Simulation summary

At the harmonic transition-state theory on optB88-vdW//rev-vdW-DF2 level, the reaction SiH4* → SiH3* + H* on Ni/Si-terminated NiSi(111) precovered with 1.9 (Cp) per nm² (slab cell with a surface area of 1.54 nm²) (remark: the same calculation in rev-vdW-DF2 missed its lab check on clean surfaces' barriers; the surface itself rearranges) shows a lg(k_fwd/s⁻¹) at 200 °C of 9.0, a lg(k_fwd/s⁻¹) at 300 °C of 9.2, a lg(k_fwd/s⁻¹) at 400 °C of 9.3, a 300 °C reverse rate constant per site at unit coverages, log10(k/s⁻¹) of -0.4 and a log10 of the probability of reaction per impinging gas molecule at 300 °C, provided the layer does not block it of -1.3.

According to harmonic transition-state theory on optB88-vdW//rev-vdW-DF2, the ligand detachment step from RuO(chd)* to chd* + RuO* at the Ru(0001) surface (chd: 1,3-cyclohexadiene) (remark: the same calculation in rev-vdW-DF2 missed its lab check on barriers; the barrier may be far too high, as the path may not begin at the reactant's lowest pose; only an estimate, as no saddle converged) has a lg(k_fwd/s⁻¹) at 200 °C of -1.5, a lg(k_fwd/s⁻¹) at 300 °C of 1.3, a lg(k_fwd/s⁻¹) at 400 °C of 3.2 and a 300 °C reverse rate constant per site at unit coverages, log10(k/s⁻¹) of 2.1.

At the harmonic transition-state theory on r2SCAN+rVV10//rev-vdW-DF2 level, the surface reaction CH₃NH(a) → CH₃N(a) + H(a) on the N termination of ε-TaN(101̄1) (remark: the same calculation in rev-vdW-DF2 missed its lab check on barriers) shows a lg(k_fwd/s⁻¹) at 200 °C of 6.0, a lg(k_fwd/s⁻¹) at 300 °C of 7.3, a lg(k_fwd/s⁻¹) at 400 °C of 8.2 and a 300 °C reverse rate constant per site at unit coverages, log10(k/s⁻¹) of -0.5.

At the harmonic transition-state theory on rev-vdW-DF2 level, Sc(C₂H₄)I₂(ads) → ScI₂(ads) + C₂H₄(ads) on mixed-terminated (Al/Sc) Al₃Sc(111) (remark: this method missed its lab check on barriers) shows a lg(k_fwd/s⁻¹) at 200 °C of 8.5, a lg(k_fwd/s⁻¹) at 300 °C of 9.5, a lg(k_fwd/s⁻¹) at 400 °C of 10.3 and a 300 °C reverse rate constant per site at unit coverages, log10(k/s⁻¹) of 10.4.